Simulation summary

Q: What does MACE-MPA-0 (machine-learned potential) give for Pb incorporated on the Bi sublattice (PbBi) in MgIn₈Bi₆ (R3̄, no. 148) (1 of 12 replaced)?
A: The energy of substitution is 0.20 eV.

Task: estimate the DFT (PBEsol) result for Au incorporated on the Zn sublattice (AuZn) in MgHg₂ZnTe₄ (P3m1, no. 156) (1 of 4 replaced).
Answer: energy of substitution 1.06 eV

Task: estimate the HSE06 hybrid DFT result for Re substituting for Sn in SnS2 (I41/amd) (1 in 8).
Answer: energy of substitution 0.35 eV

Task: estimate the HSE06 hybrid DFT result for Te substituting for As in rock-salt InAs (Fm-3m) (1 in 16) (remark: doubtful: it includes the strain energy of another functional's geometry).
Answer: energy of substitution -0.54 eV

Q: What does r2SCAN+SOC give for Rh incorporated on the vanadium sublattice (Rh_V) in B2 VRu (1 of 16 replaced)?
A: The energy of substitution is -0.19 eV.

Task: estimate the r2SCAN+rVV10 result for Co substituting for Pd in TiPd (P4/mmm) (1 in 16).
Answer: energy of substitution 0.92 eV

Task: estimate the r2SCAN meta-GGA result for B incorporated on the Ga sublattice (BGa) (next to 4 As) in Ga₂Al₄As₅Sb (R3, no. 146) (1 of 8 replaced).
Answer: energy of substitution 2.00 eV

Task: estimate the HSE06 hybrid DFT result for Ag incorporated on the Pd sublattice (AgPd) (next to 8 Pd and 4 Ta) in TaPd₇ (C2/m, no. 12) (1 of 28 replaced) (remark: doubtful).
Answer: energy of substitution 1.31 eV

Q: What does PET-MAD-S 1.6 (machine-learned potential) give for Al incorporated on the Si sublattice (AlSi) (site 3 of 10) in Si₅C (Cm, no. 8) (1 of 30 replaced)?
A: The energy of substitution is -0.17 eV.

Task: estimate the DFT (PBEsol) result for Ge incorporated on the P sublattice (GeP) (site 2 of 3) in GaAl₅P₆ (P31m, no. 157) (1 of 18 replaced).
Answer: energy of substitution 2.39 eV

Q: What does r2SCAN meta-GGA give for Sb incorporated on the P sublattice (SbP) (site 1 of 8) in In₃Al₅P₈ (R3m, no. 160) (1 of 24 replaced)?
A: The energy of substitution is 1.30 eV.

Task: estimate the r2SCAN+rVV10 result for Ga incorporated on the Zn sublattice (GaZn) (site 2 of 2) in Cs₂Zn₃S₄ (Ibam, no. 72) (1 of 12 replaced).
Answer: energy of substitution 1.58 eV

Q: What does SevenNet-0 (machine-learned potential) give for Cd incorporated on the Zn sublattice (CdZn) (next to 3 Pt and 5 Zn) in Ca₃Pt₄Zn₇ (P1̄, no. 2) (1 of 14 replaced)?
A: The energy of substitution is 0.29 eV.

Task: estimate the r2SCAN meta-GGA result for Cl incorporated on the Se sublattice (ClSe) (site 1 of 2) in Y₄ZnSe₃ (I4/mmm, no. 139) (1 of 12 replaced).
Answer: energy of substitution 0.73 eV

Q: What does r2SCAN+rVV10 give for Pd incorporated on the Ni sublattice (PdNi) (4-fold site) in Ca₂CoNi₃As₄ (C222, no. 21) (1 of 9 replaced) (remark: doubtful: it includes the strain energy of another functional's geometry)?
A: The energy of substitution is -0.32 eV.

Task: estimate the r2SCAN meta-GGA result for I incorporated on the Te sublattice (ITe) (site 3 of 4) in Cd₂ZnSeTe₂ (P3m1, no. 156) (1 of 16 replaced).
Answer: energy of substitution 0.84 eV

Task: estimate the optPBE-vdW result for In substituting for Ga (11-fold site) in YZnGa5 (P4/mmm) (1 in 20) (remark: doubtful: it includes the strain energy of another functional's geometry).
Answer: energy of substitution 0.25 eV

Q: What does DFT (PBEsol) give for In incorporated on the Nb sublattice (InNb) in NbAu₂ (P6/mmm, no. 191) (1 of 9 replaced) (remark: doubtful)?
A: The energy of substitution is 1.14 eV.

Task: estimate the MS1 result for Pd substituting for Pt in Ta4Pt (I4/m) (1 in 5) (remark: doubtful: it includes the strain energy of another functional's geometry).
Answer: energy of substitution 0.90 eV

Q: What does AM05 give for Se incorporated on the Te sublattice (SeTe) (next to 3 Cd and 1 Hg) in MgCd₂Hg₄Te₇ (Cm, no. 8) (1 of 21 replaced) (remark: doubtful: it includes the strain energy of another functional's geometry)?
A: The energy of substitution is -0.35 eV.

Task: estimate the DFT (PBEsol) result for Ti incorporated on the Hf sublattice (TiHf) (site 1 of 3) in Hf₅N₄ (R3̄m, no. 166) (1 of 20 replaced).
Answer: energy of substitution 0.06 eV

Task: estimate the PET-OMat-S+D3(BJ) (machine-learned potential) result for Ru incorporated on the Ir sublattice (RuIr) in MgTaIrZn (F4̄3m, no. 216) (1 of 8 replaced).
Answer: energy of substitution 0.94 eV

Task: estimate the HSE06 hybrid DFT result for Hf incorporated on the Ti sublattice (HfTi) in TiNiAl₅ (R3m, no. 160) (1 of 4 replaced) (remark: doubtful: it includes the strain energy of another functional's geometry).
Answer: energy of substitution 0.38 eV

Q: What does r2SCAN-L give for Zn incorporated on the Pt sublattice (ZnPt) (next to 6 Pt and 6 Sc) in ScPt₂ (Fddd, no. 70) (1 of 16 replaced) (remark: doubtful: it includes the strain energy of another functional's geometry)?
A: The energy of substitution is 0.91 eV.

Q: What does r2SCAN+SOC give for Zr substituting for Hf in Hf2TaRu (P4/mmm) (1 in 16) (remark: doubtful: it includes the strain energy of another functional's geometry)?
A: The energy of substitution is 0.15 eV.

Task: estimate the SCAN+rVV10 result for Re incorporated on the Si sublattice (ReSi) in fluorite-type CoSi₂ (1 of 16 replaced) (remark: doubtful: it includes the strain energy of another functional's geometry).
Answer: energy of substitution 0.60 eV

Task: estimate the HSE06 hybrid DFT result for Ca incorporated on the Cu sublattice (CaCu) in chalcopyrite CuInS₂ (1 of 8 replaced) (remark: doubtful: it includes the strain energy of another functional's geometry).
Answer: energy of substitution -1.23 eV

Q: What does DFT-LDA give for Sn substituting for P in LiZnPO4 (I-4) (1 in 5) (remark: doubtful: it includes the strain energy of another functional's geometry)?
A: The energy of substitution is 7.07 eV.

Task: estimate the r2SCAN+rVV10 result for W incorporated on the Sc sublattice (WSc) in B2 ScCo (1 of 16 replaced) (remark: doubtful).
Answer: energy of substitution 0.54 eV

Q: What does MACE-MPA-0 (machine-learned potential) give for P incorporated on the N sublattice (PN) (4-fold site) in Ta₄N₅ (I4/m, no. 87) (1 of 20 replaced)?
A: The energy of substitution is 1.29 eV.

Task: estimate the DFT-LDA result for Sb substituting for As (next to 4 Al) in Al2BP2As (P3m1) (1 in 8) (remark: doubtful: it includes the strain energy of another functional's geometry).
Answer: energy of substitution 1.61 eV

Task: estimate the DFT (PBEsol) result for Co incorporated on the Ni sublattice (CoNi) (next to 4 Mo and 8 Pt) in MoPt₄Ni₃ (C2/m, no. 12) (1 of 12 replaced) (remark: doubtful: it relaxed to a cell whose proportions differ from the given one's by over 8%).
Answer: energy of substitution 0.06 eV